Simulation summary

When interstitial H near the interface of amorphous HfO2 on amorphous In2O3 (1.7 Å into the amorphous In2O3 from interface 2, bonded to 1 O at charge +1, bonded to 2 In at charge -1) is calculated with TASK (remark: one site in one model; one charge is only metastable; the same calculation in HSE06 missed its lab check), the ε(+1/-1) − E_VBM, a-In2O3 is 3.16 eV.